With dielectric-dependent range-separated hybrid r²SCAN, we obtain for the Re_W defect in freestanding single-layer 2H-WSe₂ at +4% biaxial strain (remark: a charge is only barely stable) a lowest-energy charge state for a mid-gap Fermi level of 1 e, a q_max (stable charge states) of 1 e and a lower limit of the stable charge-state range of -1 e.
With rev-vdW-DF2, we obtain for NH3 on S's site in free-standing monolayer 2H-MoS2 a lowest-energy charge state for a mid-gap Fermi level of 0.00 e.
With rev-vdW-DF2, we obtain for F adatom on a freestanding 2H-MoSe₂ monolayer a lowest-energy charge state for a mid-gap Fermi level of -1 e.
Calculations on a free-standing 2H-MoTe₂ monolayer with one Mo atom replaced by vanadium and one H atom adsorbed beside it with dielectric-dependent range-separated hybrid r²SCAN yield a lowest-energy charge state for a mid-gap Fermi level of 0.00 e, a q_max (stable charge states) of 1 e and a lower limit of the stable charge-state range of -1 e.